DFT results

| crystal | symmetry | system | method | remark | result |
|---|---|---|---|---|---|
| Y3AlO6 | Cmc2_1 | Co on the Al site, 1 in 4 | DFT-r2SCAN | - | substitution energy 5.44 eV |
| SrMg5Te6 | C2/m | - | DFT-PBEsol | - | formation energy -0.95 eV/atom |
| Mg7In2 | P-31m | (11-20) surface, 8.3 Å film | PBEsol+D3(BJ) | doubtful: it includes the strain energy of another functional's geometry | surface energy 0.98 J/m2 |
| LiTaCoAl | F-43m | - | HISS | - | calculated band gap 1.62 eV |
| InAl5As2Sb4 | P3m1 | Si on the Al site (site 3 of 5), 1 in 20 | DFT-PBEsol | doubtful: the moment doesn't fit the electron count, so bands are partly filled on this k-mesh | net spin moment of the cell 0.557 μB; largest spin moment on one atom 0.097 μB |
| SrSiO3 | Pm-3m | Nb substituting for Si, 12.5% Nb | OFR2 | - | net spin moment of the cell 0.999 μB; largest spin moment on one atom 0.735 μB |
| Mo2Se3Te | P2/m | sheet, 3 layers | HSE12s | doubtful | electron affinity 4.27 eV |
| Sc2VPt9 | P4/mmm | neutral Pt vacancy defect (site 2 of 4), 24-atom cell | DFT-r2SCAN | - | density of states within about 0.4 eV of the Fermi level 0.581 states/eV per atom; spin polarisation near the Fermi level 21.60 % |
| Nb2CN (11-20) | P3m1 | 7.7 Å film | HISS | - | calculated band gap 0.00 eV |
| Sc4GeO8 | C2/m | - | DFT-PBEsol | doubtful | hole mass (harmonic mean over directions) 6.360 m_e |
| HfCoNiIn (1 1 0) | F-43m | 8.7 Å film | DFT-HSE06 | - | calculated band gap 0.00 eV |
| LaTa4O12 | Im-3m | Sb on the Ta site, 1 in 8 | MS-B86bl | doubtful: it includes the strain energy of another functional's geometry | substitution energy 5.28 eV |